We ran r²SCAN+U on Cl2 Cr3 F6 K2 (P21/c) and found that its shear modulus of elasticity is 16.8 GPa, its modulus of elasticity is 44.2 GPa, its Poisson's ratio is 0.31, its ρ_calc is 3.03 g/cc, its bulk modulus is 37.7 GPa and its universal elastic anisotropy (AU) is 1.8. We ran DFT-r2SCAN on Cu4 F2 La3 P4 (I4/mmm) and found that its color coordinate L* is 73, its CIELAB a* (+ red, − green) is -3, its b* value is 5 and its CIELAB chroma is 6. We ran DFT-r2SCAN on Bi1 In7 (I4/mmm) and found that its indium 5s occupation number per atom is 1.4, its occupied In 5s band center relative to the Fermi level is -4.50 eV, its indium 5p occupation number per atom is 1.7, its occupied In 5p band center relative to the Fermi level is -3.56 eV, its bismuth 6s occupation number per atom is 1.8 and its occupied Bi 6s band center relative to the Fermi level is -10.66 eV. When InSb(P2O7)2 (Pna21) is calculated with DFT-r2SCAN, the elastic constant C44 is 44.8 GPa, the elastic constant C55 is 45.9 GPa and the elastic constant C66 is 40.4 GPa.